Compound; Case; Theory; Remark; Lattice thermal conductivity at 300 K (free paths limited by boundaries to 20 nm) [W/(m K)]; Lattice thermal conductivity at 300 K (free paths limited by boundaries to 100 nm) [W/(m K)]; Lattice thermal conductivity at 300 K (free paths limited by boundaries to 1000 nm) [W/(m K)]
3C-carborundum; Ge_C defect, charge +2, 2 unpaired electrons, no free-carrier scattering, 1e20 defects/cm³; HSE06 (partly with r2SCAN force constants) + T-matrix and Boltzmann transport; "the same calculation in r2SCAN missed its lab check on dopants that give free carriers; the defect's scattering is probably a little low; leaves out scattering by the defect's spin or reorientation; may not be converged in the phonon mesh; rough, as its electronic state depends on the k-points"; 27.6; 54.9; 85.8